Computed values

1. Hf<sub>2</sub>ZrRhAu<sub>2</sub>Al<sub>3</sub> (Amm2), (010) surface, d<sub>slab</sub> = 17.4 Å: LDA electronic DOS in a window of about ±0.2 eV centered on the Fermi energy 0.584 states/eV per atom
2. In3AsS2 (Immm), (100) surface, 7.9 Å film: r²SCAN+SOC electronic DOS in a window of about ±0.2 eV centered on the Fermi energy 0.161 states/eV per atom
3. Zr<sub>3</sub>RhNi<sub>2</sub>Ga<sub>3</sub> (P-62m), (10-10) surface, d<sub>slab</sub> = 17.9 Å: HSE electronic DOS in a window of about ±0.2 eV centered on the Fermi energy 0.449 states/eV per atom
4. CaZnGe (P63/mmc), (11-20) surface, 6.4 Å film: GGA-PBEsol electronic DOS in a window of about ±0.2 eV centered on the Fermi energy 0.627 states/eV per atom
5. HfMoO4 (Cmmm), (100) surface, 10.0 Å film: r²SCAN+rVV10 electronic DOS in a window of about ±0.2 eV centered on the Fermi energy 0.323 states/eV per atom, near-E<sub>F</sub> spin polarization 99.97 %, maximum site-projected spin moment 1.488 μ_B
6. FeNiTe (P-3m1), two-dimensional (2D) nanosheet, 1L nanosheet: rVV10 electronic DOS in a window of about ±0.2 eV centered on the Fermi energy 0.714 states/eV per atom, near-E<sub>F</sub> spin polarization -8.89 %, local orbital moment on the most magnetic species 0.050 μ_B
7. CaLa<sub>2</sub>Ni<sub>2</sub> (Cmmm): MS-PBEl electronic DOS in a window of about ±0.2 eV centered on the Fermi energy 0.876 states/eV per atom
8. VW3 (Fm-3m), (110) surface, 8.8 Å film: mBEEF (remark: doubtful) electronic DOS in a window of about ±0.2 eV centered on the Fermi energy 0.660 states/eV per atom